Simulation summary

film of CdZnTe₂(100) [zincblende (110)] on RbBr(100) by r2SCAN+rVV10 with HSE06 band edges → valence band offset (CdZnTe₂ relative to RbBr) 1.93 eV, conduction band offset (CdZnTe₂ relative to RbBr) -1.90 eV